Calculated properties

Task: estimate the harmonic transition-state theory on RPBE//rev-vdW-DF2 result for the reaction HCOOH* → CHOH* + O* on Mo(110) precovered with 4.5 N(CH3)2 per nm² (1.12 nm² cell) (remark: the layer rearranges into a higher form than its reference, and a lower one may exist; any barrier to entering the layer is left out).
Answer: log10 of the reactive sticking coefficient at 300 °C, neglecting site blocking by the layer -10.5

Q: What does harmonic transition-state theory on r2SCAN+rVV10//rev-vdW-DF2 give for the bond-breaking step (CH3)2NNH2* → CH3N(CH2)NH2* + hydrogen adatom on ruthenium (0001) with a preadsorbed CH3 density of 5.9 nm⁻² (1.02 nm² cell) (remark: the same calculation in rev-vdW-DF2 missed its lab check on clean surfaces' barriers; any barrier to entering the layer is left out; may be too fast, as any rise to the separated fragments isn't counted)?
A: The log10 of the reactive sticking coefficient at 300 °C, neglecting site blocking by the layer is -0.2.